Crystal  Symmetry  System  Method  Surface energy [J/m²]
KBa2SrRu2O9  P63/mmc  (10-11) surface  r2SCAN  0.77